Calculated properties

Q: What does MACE-MPA-0 (machine-learned potential) give for a neutral vacancy on the strontium sublattice (V_Sr) in BaSrSiO4 (P21/m) (28-site supercell, all Δμ = 0 relative to the elemental phases)?
A: The formation energy is 7.56 eV.

Q: What does MACE-MPA-0+D3(BJ) (machine-learned potential) give for ordered Hf0.25Zr1.75N2O (Imm2)?
A: The modulus of rigidity (Hill average) is 19.49 GPa, the Hill Young's modulus EH is 55.83 GPa, the largest normal-mode wavenumber at the simulation cell's Brillouin-zone center is 794.6 cm⁻¹, the energy relative to the composition-weighted average of Hf2N2O and Zr2N2O in their I4/mmm forms is -2.956 meV per atom, the Poisson's ratio (Hill) is 0.432 and the polycrystalline P-wave velocity is 5.959 km s⁻¹.

Q: What does r²SCAN give for the V5Al2(001) surface (C2/m) (13.2-Å-thick slab)?
A: The surface formation energy is 2.65 J/m2.

Q: What does HISS give for ordered W0.25Mo0.75C (Pmn21)?
A: The density of states within about 0.4 eV of the Fermi energy is 0.130 states/eV per atom.

Q: What does PBEsol+DMFT give for the CrTaC2(110) surface (P4/mmm) (8.6-Å-thick slab)?
A: The calculated band gap Eg is 0.00 eV.

Task: estimate the r²SCAN result for Cr substituting for Cu (site 2 of 3) in gamma-CuMoO4 (P-1) (1 in 6).
Answer: lattice constant a 6.355 Å, unit-cell parameter b 7.843 Å, c-axis lattice parameter 9.606 Å, average distance from the impurity site to the 5 nearest atoms 1.950 Å and change in average atomic volume -1.346 %

Task: estimate the r2SCAN0 result for cadmium on the indium site (Cd_In) in ordered In0.2Al0.8P0.4As0.6 (I-4m2) (site fraction 1/5).
Answer: calculated ε(lowest unoccupied) − ε(highest occupied) 0.000 eV and largest on-site spin moment 0.082 Bohr magnetons

Task: estimate the SevenNet-l3i5 (machine-learned potential) result for Sr2ZrPbO6 (R3).
Answer: C44 49.75 GPa, largest normal-mode wavenumber at the simulation cell's Brillouin-zone center 695.1 cm⁻¹, Poisson's ratio (Hill) 0.299, polycrystalline P-wave velocity 5.444 km s⁻¹, polycrystalline transverse sound velocity 2.915 km s⁻¹ and Debye characteristic temperature from elastic data 394.1 K

Task: estimate the GGA-PBEsol result for the perovskite zinc metagermanate(001) surface (Pnma) (7.5-Å-thick slab).
Answer: ionisation energy 7.08 eV

Q: What does HSE give for a neutral vacancy on the sulfur sublattice (V_S) (site 2 of 3) in K2Sn2S5 (C2/c) (36-atom supercell)?
A: The mean outward displacement of first-shell atoms from the defect site is 0.106 Å and the maximum change in position of a host atom is 0.591 Å.

Task: estimate the HSE result for the BeAg2I4(101) surface (I-42m) (16.7-Å-thick slab).
Answer: calculated band gap Eg 3.77 eV

Q: What does SCAN+rVV10 give for mercury on the silver site (Hg_Ag) (6-fold site) in AgTeO3 (P21/m) (site fraction 1/8) (remark: doubtful: it includes the strain energy of another functional's geometry)?
A: The energy of substitution is 0.94 eV.